Computed values

r2SCAN meta-GGA run on AlGa2Pt2NiTi3 (space group Amm2) (remark: metallic, and in good metals electrons carry most of the heat) finished: bulk-to-shear modulus ratio = 2.25, longitudinal elastic wave velocity (v_l) = 5.36 km/s, transverse sound velocity = 2.83 km/s, average sound velocity = 3.16 km/s, Debye temp. = 383 K, theoretical minimum κ_L = 1.0 W/(m K)
r2SCAN+rVV10 run on MoW3S8 (space group P-6m2) finished: slope of E_g versus pressure = -32.1 meV/GPa, calculated volume deformation potential of the band gap a_V = 1.32 eV, calculated dE_g^dir/d ln V = -0.82 eV, bulk modulus under hydrostatic loading = 41.2 GPa